Simulation summary

| crystal | space group | theory | remark | ΔEf [eV per atom] |
|---|---|---|---|---|
| Rh2YZn2 | P4/mbm | HSE06 | doubtful: it includes the strain energy of another functional's geometry | -0.67 |